BaPdTe, (110)-oriented slab, thickness ≈ 11 Å, indices referred to the ordered cell
functional: LDA
ionization potential: 3.38 eV

HfSn4SSe9 [Cm, no. 8], 2D sheet, 2 ML
functional: HSE06+D3
remark: doubtful
ionization potential: 6.40 eV

Ga5PAs3Sb [Imm2, no. 44], (010) face, film thickness 6.1 Å
functional: HSE06
ionization potential: 5.09 eV

Na2ZrCl6 [R-3], sheet, 4 layers
functional: rVV10
ionization potential: 8.05 eV

KNaPH [P3m1, no. 156], (11-20) face, film thickness 14.9 Å
functional: r2SCAN+D3(BJ)-ATM
ionization potential: 2.86 eV

SrTlO2Br [P21/m, no. 11], (010) face, film thickness 8.7 Å
functional: optPBE-vdW
ionization potential: 5.79 eV

Cs2AgAuCl6 [I4/mmm, no. 139], (100) face, film thickness 7.2 Å
functional: PBEsol
ionization potential: 6.31 eV

MoSi2O6 [C2/c, no. 15], (001) face, film thickness 9.7 Å
functional: r2SCAN
ionization potential: 7.19 eV

CsRbIn2O2 [Cm, no. 8], (010) face, film thickness 5.3 Å
functional: HSE03+SOC
remark: doubtful: the cells may differ in a second way, such as a distortion that only some of them made, so their differences needn't come from the stated change
ionization potential: 2.97 eV

Fr2SnI4 [I4/mmm], (100) surface, 15.3 Å film
functional: PBEsol
ionization potential: 4.63 eV

Cd2Zn2S3Se [R3m, no. 160], (11-20) face, film thickness 4.0 Å
functional: HSE06
ionization potential: 6.61 eV

trizirconium tetranitride [R-3m, no. 166], (11-20) face, film thickness 3.4 Å
functional: HSE06
ionization potential: 4.71 eV

In4AlAsSb4 [Imm2, no. 44], (100) face, film thickness 9.0 Å
functional: HISS
ionization potential: 5.21 eV

Cs3F2Cl [P-3m1, no. 164], (10-10) face, film thickness 7.6 Å
functional: r2SCAN+rVV10
ionization potential: 5.74 eV

GdLuO3 [Pnma, no. 62], (001) face, film thickness 8.4 Å
functional: HSE06
ionization potential: 6.35 eV

ZrMoO4 [I41/amd, no. 141], (110) face, film thickness 7.0 Å
functional: HSE06
ionization potential: 4.70 eV